Computed values

According to BEEF-vdW on rescaled rev-vdW-DF2 geometries, substitutional Br on one Si site 2.5 Å below the Si-terminated (112) surface of tetragonal MoSi₂ (remark: the same calculation in rev-vdW-DF2 missed its lab check on pure metals) has a substitution energy ΔE_sub (Br source: HBr gas minus 0.5 H₂, Si sink: solid Si) of 3.89 eV and a segregation energy E_seg with respect to the same type of site at a depth of 4.4 Å (negative if this site is favoured) of -0.13 eV.
At the harmonic transition-state theory on rev-vdW-DF2 level, the decomposition of surface-bound MoO(C₆H₆) to surface-bound Mo(C₆H₆) and oxygen adatom on Mo(111) (remark: this method missed its lab check on barriers) shows a log10(k_f/s⁻¹) at 200 °C of 5.2, a log10(k_f/s⁻¹) at 300 °C of 6.6, a log10(k_f/s⁻¹) at 400 °C of 7.6 and a log₁₀(k_−1/s⁻¹), reverse step, per site with θ = 1 for each reacting adsorbate, T = 300 °C of 6.6.
At the r²SCAN level, an O atom (bonded to 4 Zn; 2.86 Å from the defect) at an O vacancy holding one H (charge +1; as H on metal; the missing O was bonded to 2 Ga and 2 Zn; nearest metals Ga at 1.8 Å, Ga at 2.3 Å, Zn at 2.3 Å, Zn at 2.5 Å and Zn at 3.2 Å) in amorphous In-Ga-Zn oxide (In:Ga:Zn = 1:3:6) (remark: such values missed their lab check; a learned potential made the glass) shows a C_Q (e²qQ/h) of ¹⁷O of 2.79 MHz and an EFG asymmetry parameter η of 0.12.
At the r²SCAN+rVV10 level, the reaction Ga(C2H5)2* → GaH(C2H5)* + C2H4(g) (β-hydride elimination; the group's β H atom goes to the Ga atom that bore the alkyl) at the two atoms of one dimer (Si-Ga(C2H5)2 and Si-H) on H-terminated Si(001)-2×1 (except at the reaction site) (2.36 nm² cell) (remark: not checked against measurements; the products lie above the transition state; the saddle covers only part of the step) shows an activation barrier (from the start of the path) of 1.33 eV and an overall kinetic barrier (largest E_later − E_earlier over all pairs of states, counting desorption) of 1.53 eV.
At the transition-state theory on r²SCAN+rVV10 level, the reaction O-H* + Hf(NMe2)4 → O-Hf(NMe2)3* + HNMe2 (Hf(NMe2)4 = tetrakis(dimethylamido)hafnium) at a full inhibitor layer of trimethoxy(phenyl)silane (bound by SiPh(OMe)3 + H* → SiC8H11O2* + CH4O; 2.5 per nm²) on amorphous HfO2 with 6.7 OH per nm² (1.19 nm² cell, gas at 10 Pa) (remark: not checked against measurements; from a constrained structure, not a true saddle; one patch of a glass that a learned potential made; with estimated vibrations) shows a log10 of the pre-exponential factor for the reaction from the adsorbed state in s⁻¹ at 250 °C of 9.9 and a decadic logarithm of the rate coefficient in s⁻¹ for reaction out of the adsorbed state at 250 °C of -32.6.
At the scalar-relativistic PBE0 level, an isolated pair of neutral S and Ga atoms (lowest electronic state found, relative to the separate atoms) (remark: not checked against measurements) shows an interaction energy ΔE_int at 1.8 Å of -2.691 eV and an interaction energy ΔE_int at 2 Å of -3.614 eV.
According to PBE0-D3(BJ)//ωB97X-D3(BJ), the gas-phase dissociation SeH(OMe) → SeH + OCH3 (remark: not checked against measurements) has a bond dissociation energy D_0 of 2.01 eV.
According to ωB97M-V/SMD//B3LYP-D4, the second transition state in the aqueous cleavage of the Zr-N bond of Zr(OH)3-NH2 (a cluster model of the oxidised surface of a nitride of Zr) by HF2⁻ (3 further explicit waters, etchant at 1 mol/L, a path on which the metal first binds the new group; at this point: Zr-F forms) has a Wiberg bond index (WBI) for the Zr-N bond to the departing group of 0.32, an IAO partial charge of the central Zr of 1.73 e, a leaving-nitrogen IAO charge of -0.80 e and a Wiberg bond order of the Zr–F bond being formed of 0.10.
According to ωB97M-V//ωB97X-D3(BJ), OsOCl₃⁺ formation from gaseous OsOCl₄⁺ by neutral loss of Cl (remark: not checked against measurements; far from the other functionals) has a D(0 K) of 1.18 eV.
At the r²SCAN+rVV10//rev-vdW-DF2 level, loss of a C atom from CHC* to the N/Ti-terminated TiN(100) surface, leaving CH* + C* (remark: the same calculation in rev-vdW-DF2 missed its lab check) shows an E_TS − E_IS, with the adsorbed reactant as initial state of 2.09 eV.
According to LAK with a full core hole on r²SCAN geometries, an O atom (neighbours Ga at 1.84 Å (which has 4 O), Zn at 1.94 Å (4 O), In at 2.03 Å (6 O)) in amorphous In-Ga-Zn oxide (In:Ga:Zn = 2:1:1) (defect-free, quenched sample 3, 1 eV broadening, energy scale calibrated to ZnO's measured peak) (remark: not checked against measurements; a learned potential made the glass) has an O K-edge absorption cross section at the 1st of 2 peaks of 0.85 Mb and a cross section at the 2nd of 2 maxima in the O K-edge NEXAFS of 0.95 Mb.
According to RPBE//rev-vdW-DF2, SiClI2 adsorbed on Co/Si-terminated CoSi(100) (remark: the same calculation in rev-vdW-DF2 missed its lab check) has a formation energy with HCl(g), SiH₄(g), HI(g) and H₂(g) as reference species of -3.18 eV.
At the rev-vdW-DF2 level, SiH3I adsorbed on Si-terminated C54-TiSi2(111) (remark: this method missed its lab check; a pose with a barely broken bond is lower; some starts fell apart, so it may be short-lived) shows a surface binding energy of the adsorbate, E_b (negative if bound) of -0.37 eV and a formation energy referenced to gas-phase SiH₄, HI and H₂ of -1.02 eV.
According to CCSD(T)//ωB97X-D3(BJ), dissociative electron capture by gaseous SiFI₂ to give SiFI + I⁻ (remark: not checked against measurements) has an E_th (thermochemical, 0 K) of -1.63 eV.
At the scalar-relativistic PBE0 level, an isolated neutral Cu–Os atom pair (lowest electronic state found, relative to the separate atoms) (remark: not checked against measurements; lacks spin-orbit coupling, which matters here) shows an interaction energy ΔE_int at 1.6 Å of 8.044 eV, an interaction energy ΔE_int at 1.8 Å of 1.930 eV, an interaction energy ΔE_int at 2 Å of -0.625 eV and an interaction energy ΔE_int at 2.2 Å of -1.485 eV.
At the HSE06 level, Li incorporated on the Ti sublattice (LiTi) in anatase (TiO₂) (remark: this charge state isn't settled) shows a closest lithium–oxygen distance, charge state -3 of 2.02 Å and a Li dopant offset from the lattice site at q = -3 of 0.01 Å.